First-principles data

zinc-blende-type AlN alloyed with Lu at a cation fraction of 4.17%, stress-free, one quasi-random Al46Lu2N48 cell; DFT (LDA) (remark: the same calculation in HSE06 missed its lab check); calculated band gap (counting any defect levels): 3.15 eV
rocksalt GaN co-doped with 4.17% Be on the cation sublattice and 4.17% O on the anion sublattice, stress-free, one quasi-random Ga46Be2N46O2 cell; DFT (r2SCAN) (remark: the same calculation in HSE06 missed its lab check); calculated band gap (counting any defect levels): 1.29 eV
zinc blende Al₀.₆₇Sc₀.₃₃N with O on 12.5% of the anion sites and compensating vacancies on 4.17% of the cation sites, stress-free, one quasi-random Al30Sc16N42O6 cell; DFT (r2SCAN) (remark: the same calculation in HSE06 missed its lab check); calculated band gap (counting any defect levels): 2.77 eV
ZrO₂ (Pca2₁) doped with Sn at 6.25% of the cation sublattice, stress-free, one quasi-random Zr30Sn2O64 cell, uniform polarization reversal with oxygen crossing the cation planes, through Pbcm; HSE06 on r²SCAN+rVV10 geometries; calculated band gap (at the transition state): 5.37 eV
O-deficient Y-doped monoclinic ZrO₂ (P21/c), 6.25% of cations replaced by Y, 1.56% of O sites vacant to balance the dopant and 3.12% more vacant and uncompensated, stress-free, one quasi-random Zr30Y2O61 cell; HSE06 on r²SCAN+rVV10 geometries (remark: not checked against measurements); calculated band gap (counting any defect levels): 2.05 eV
wz-AlN alloyed with P at an anion fraction of 4.17%, stress-free, Al48P2N46 cell; hybrid DFT (HSE06) (remark: this method missed its lab check); calculated band gap (counting any defect levels): 4.71 eV
TiO₂ in the rutile structure with Sb on 1 of the Ti sites and N on 1 of the O sites in 8 formula units, lowest arrangement found, stress-free, space group Imm2; HSE06 on r²SCAN+rVV10 geometries (remark: not checked against measurements); calculated band gap: 3.10 eV
monoclinic ZrO₂ (P21/c) with uncompensated O vacancies on 3.12% of O sites, clamped to the polar phase's (001) plane at -2% biaxial strain, in its own lowest orientation, Zr32O62 cell; HSE06 on r²SCAN+rVV10 geometries (remark: not checked against measurements); calculated band gap (counting any defect levels): 1.50 eV
wurtzite ZnO with 41.7% Be on the cation sublattice, stress-free, one quasi-random Zn28Be20O48 cell; DFT (r2SCAN) (remark: the same calculation in HSE06 missed its lab check); calculated band gap (counting any defect levels): 2.69 eV
a 5-layer stack of MoS2 in AbA BcB AbA BaB AcA stacking, sites lettered from the bottom, anions in capitals; rev-vdW-DF2 with spin-orbit coupling (remark: not checked against measurements); calculated band gap: 0.93 eV
8-formula-unit anatase TiO₂ cell containing 1 substitutional Sc_Ti and 1 interstitial H_i, lowest arrangement found, stress-free, space group Cm; DD-PBE0 on r²SCAN+rVV10 geometries (remark: not checked against measurements); calculated band gap: 3.65 eV
wurtzite AlN with Ca on 16.7% of the cation sites and Zr on 16.7% of the cation sites, (0001) film at +3% biaxial strain, one quasi-random Al32Ca8Zr8N48 cell; HSE06 on r²SCAN+rVV10 geometries (remark: this method missed its lab check); calculated band gap (counting any defect levels): 2.53 eV
wurtzite AlN with Mg on 16.7% of the cation sites and Si on 16.7% of the cation sites, (0001) film at +3% biaxial strain, one quasi-random Al32Mg8Si8N48 cell; HSE06 on r²SCAN+rVV10 geometries (remark: this method missed its lab check); calculated band gap (counting any defect levels): 4.05 eV
monolayer H-WTe2 on a polar monolayer of α-In2Se3, 2×2 on √3×√3 cells, rotated by 30°, the polar layer strained to fit, the polar layer's dipole away from H-WTe2, which lies on its sixfold side; optB86b-vdW (remark: not checked against measurements; rough, as the gap is nearly or fully closed; a negative gap means that bands overlap); calculated band gap: -0.16 eV
t-ZrO₂ (P42/nmc) with 3.12% N on the anion sites and 1.56% compensating O vacancies (per O site), stress-free, Zr32O61N2 cell; hybrid DFT (HSE06) (remark: not checked against measurements); calculated band gap (counting any defect levels): 5.01 eV
wurtzite ZnO with 33.3% Mg on the cation sublattice, stress-free, one quasi-random Zn32Mg16O48 cell; hybrid DFT (HSE06) (remark: this method missed its lab check); calculated band gap (counting any defect levels): 3.29 eV